DFT results

compound; symmetry; case; theory; strain energy per atom [meV per atom]; half-trace of the in-plane stress tensor (compression negative) [GPa]
Ga2AlPAs2; No. 156; +0.75% biaxial strain in the (0001) plane; DFT-PBEsol; 1.194; 1.256